PBEsol+D3 predicts that the (11-20) surface of RbMgSbBr6 (P312) (3.5 Å film) (remark: doubtful: the cell's symmetry or starting geometry may have kept it from a lower structure) has a valence band maximum below the vacuum level of 6.15 eV.

r2SCAN meta-GGA gives the (010) CuScSrTe$_{3}$ surface (P2$_{1}$/m) (8.4 Å film) a valence band maximum below the vacuum level of 4.96 eV.

sX-LDA predicts that the (100) BeCsF$_{3}$ surface (P2$_{1}$2$_{1}$2$_{1}$) (9.6 Å film) has a valence band maximum below the vacuum level of 9.07 eV.

rev-vdW-DF2 predicts that a sheet of Ga2SeS (R3m) (2 layers) (remark: doubtful) has a valence band maximum below the vacuum level of 5.65 eV.

r2SCAN meta-GGA gives the (11-20) CuSr$_{2}$O$_{2}$Br surface (R-3m) (4.0 Å film) a valence band maximum below the vacuum level of 3.32 eV.

HSE06 hybrid DFT gives the (100) surface of CuCd2InS4 (I-42m) (5.6 Å film) a valence band maximum below the vacuum level of 5.62 eV.

r2SCAN+D3(BJ) predicts that a sheet of 1T-TiS2 (P-3m1) (1 layer) has a valence band maximum below the vacuum level of 6.06 eV.

TASK predicts that the (100) Al$_{2}$InAs$_{2}$Sb surface (I-4m2) (10.6 Å film) has a valence band maximum below the vacuum level of 5.15 eV.

HSE06 hybrid DFT predicts that the (100) surface of Ag2GeS2Te (Imm2) (4.1 Å film) has a valence band maximum below the vacuum level of 5.89 eV.

DFT (PBEsol) gives a (11-20)-cut slab of In$_{4}$P$_{3}$Sb (about 11 Å thick ({110} on the underlying cubic axes), with As for the outermost Sb) a valence band maximum below the vacuum level of 4.95 eV.

HSE06 hybrid DFT predicts that the (010) Cr$_{2}$MnAg$_{2}$S$_{6}$ surface (C2/m) (10.2 Å film) has a valence band maximum below the vacuum level of 5.79 eV.

HSE12s gives a 2D slab of PdGeSe$_{4}$ (P2/m) (1 layer) a valence band maximum below the vacuum level of 6.18 eV.

r2SCAN+D3(BJ) gives the (010) surface of Sr5CaO6 (C2/m) (10.8 Å film) a valence band maximum below the vacuum level of 3.14 eV.

r2SCAN meta-GGA gives the (100) AlGaBAs$_{3}$ surface (Imm2) (3.8 Å film) a valence band maximum below the vacuum level of 5.17 eV.

DFT (PBEsol) predicts that the (11-20) ZnHg$_{2}$MgS$_{4}$ surface (R3m) (10.1 Å film) has a valence band maximum below the vacuum level of 5.83 eV.

PBEsol+D3(BJ) predicts that the (10-10) strontium telluride surface (P6$_{3}$/mmc) (4.0 Å film) has a valence band maximum below the vacuum level of 4.58 eV.

DFT (PBEsol) predicts that the (11-20) AlZnPS surface (R3m) (9.6 Å film) has a valence band maximum below the vacuum level of 5.85 eV.

DFT (PBEsol) predicts that a (110)-cut slab of InZnPtZr (about 9 Å thick, with Al for the outermost In) has a valence band maximum below the vacuum level of 4.42 eV.

HSE06 hybrid DFT gives the (101) CuScOS surface (P4/nmm) (16.5 Å film) a valence band maximum below the vacuum level of 5.04 eV.

DFT-LDA gives the (110) surface of SrCaMgP2 (Cmc21) (8.2 Å film) a valence band maximum below the vacuum level of 3.33 eV.

HSE06 hybrid DFT predicts that the (001) potassium tribromide surface (P-1) (14.0 Å film) has a valence band maximum below the vacuum level of 6.93 eV.

r2SCAN+rVV10 predicts that the (10-10) Mg$_{2}$K$_{2}$Si$_{2}$O$_{7}$ surface (P-31m) (8.8 Å film) has a valence band maximum below the vacuum level of 4.44 eV.

HSE06 hybrid DFT predicts that the point defect v$_{\mathrm{O}}$[0] (next to 1 U) in a sheet of uranyl metaborate (27-atom cell) (remark: doubtful) has a valence band maximum below the vacuum level of 6.02 eV.

DFT (PBEsol) predicts that the (11-20) WSiC$_{2}$ surface (R3m) (6.2 Å film) has a valence band maximum below the vacuum level of 4.79 eV.

DFT (PBEsol) predicts that the (110) cadmium polonide surface (F-43m) (9.5 Å film) has a valence band maximum below the vacuum level of 4.86 eV.

r2SCAN+rVV10 predicts that the (110) AgScBaS$_{2}$Se surface (Cmcm) (11.5 Å film) has a valence band maximum below the vacuum level of 4.76 eV.

HLE16 predicts that the point defect Ti$_{\mathrm{Zr}}$[0] in a sheet of TiZrI$_{4}$ (36-atom cell) has a valence band maximum below the vacuum level of 5.56 eV.

HISS gives the (100) ZnMg$_{2}$N$_{2}$ surface (C2/m) (13.9 Å film) a valence band maximum below the vacuum level of 5.11 eV.

optPBE-vdW predicts that a 2D slab of SiSb$_{2}$Te$_{4}$ (R-3m) (2 layers) has a valence band maximum below the vacuum level of 4.79 eV.

DFT-LDA gives a 2D slab of Ga$_{3}$InTe$_{2}$Se$_{2}$ (Cm) (2 layers) (remark: doubtful) a valence band maximum below the vacuum level of 5.53 eV.

HISS+SOC gives the (100) AlIn$_{2}$PSb$_{2}$ surface (I-4m2) (4.4 Å film) a valence band maximum below the vacuum level of 5.40 eV.

vdW-DF-cx gives the (100) TiZnBaSe$_{4}$ surface (P4/nbm) (12.2 Å film) a valence band maximum below the vacuum level of 5.78 eV.